Task: estimate the LDA result for monoclinic (P21/c) HfO2 with Y on 6.25% of the cation sites, Ce on 3.12% of the cation sites and compensating vacancies on 1.56% of the O sites (stress-free, one quasi-random Hf29Y2CeO63 cell).
Answer: shortest edge of the pseudocubic cell 5.081 Å, middle edge of the pseudocubic cell 5.158 Å and longest edge of the pseudocubic cell 5.235 Å